First-principles data

Calculations on Ag3LaGa2O6 (C2/m) with hybrid DFT (HSE06) (remark: doubtful: the cell and its end members may not have kept one structure) yield a mixing energy relative to AgGaO₂ and AgLaO₂ in the R3̄m structure of 92.76 meV/atom.